Computed values

When Y2Ag3SnSe6 (space group C2/m) is calculated with DFT (r2SCAN), the real part of the dielectric function at 633 nm is 9.8 and the imaginary part of the dielectric function at 633 nm is 2.9. We ran DFT (r2SCAN) on Ni₂Zn₅ (space group P4/mbm) and found that its real part of the dielectric function at 633 nm is 6.1 and its imaginary part of the dielectric function at 633 nm is 14. We ran DFT (r2SCAN) on Sc₄COS₂ (space group P2/m) and found that its real part of the dielectric function at 633 nm is 1.8 and its imaginary part of the dielectric function at 633 nm is 3.4. When FePd₃Pt₄ (space group I4/mmm) is calculated with DFT (r2SCAN), the real part of the dielectric function at 633 nm is -18 and the imaginary part of the dielectric function at 633 nm is 25. We ran DFT (r2SCAN) on MgPd₂Zn₂ (space group C2/m) and found that its real part of the dielectric function at 633 nm is -12 and its imaginary part of the dielectric function at 633 nm is 10. We ran DFT (r2SCAN) on La2Ag5Al5 (space group Pmmm) and found that its real part of the dielectric function at 633 nm is -1.6 and its imaginary part of the dielectric function at 633 nm is 24. We ran DFT (r2SCAN) on La4Ni2In5 (space group P2/m) and found that its real part of the dielectric function at 633 nm is -5.1 and its imaginary part of the dielectric function at 633 nm is 17. When NbNiGa (space group P6₃/mmc) is calculated with DFT (r2SCAN), the real part of the dielectric function at 633 nm is 2.0 and the imaginary part of the dielectric function at 633 nm is 23.